Q: What does r²SCAN give for In2NiAg (P-6m2)?
A: The formation energy is 0.06 eV/atom.

Task: estimate the GGA-PBEsol result for Ta2RhAuCo2Cd2 (P-4m2) (2 + 2 superlattice).
Answer: volume 15.2 Å³/atom

Task: estimate the TM result for InAu6Ag (P-6m2) (remark: doubtful: it includes the strain energy of another functional's geometry).
Answer: formation energy -0.10 eV/atom

Task: estimate the GGA-PBEsol result for Ba2CuAs (Fm-3m).
Answer: formation energy -0.56 eV/atom

Task: estimate the LDA result for CuIrTi2Zr2 (Pmm2) ((2,2) superlattice) (remark: doubtful: it includes the strain energy of another functional's geometry).
Answer: formation energy -0.32 eV/atom

Q: What does BEEF-vdW give for InAuCuZr3 (Pmma) ((2,2) superlattice)?
A: The volume is 20.1 Å³/atom.

Task: estimate the v2-sregTM result for CuLiRu2Sc4 (P4/mmm) ((1,1) superlattice).
Answer: calculated band gap 0.00 eV

Task: estimate the GFN1-xTB (tight binding) result for wurtzite silicon carbide.
Answer: shear modulus (Hill average) 132.9 GPa, Young's modulus (Hill average) 327.2 GPa, elastic constant C11 396.6 GPa, elastic constant C12 121.8 GPa, elastic constant C13 80.01 GPa and elastic constant C33 469.4 GPa
Experiment gives SiC (α (4H reflection used), P63mc) a Young's modulus of 399.9 GPa (ceramic, hot isostatically pressed, ground lengthwise, mechanical bending). Experiment gives SiC (α, P63mc) a shear modulus of 191 GPa (polycrystal, dynamic resonance).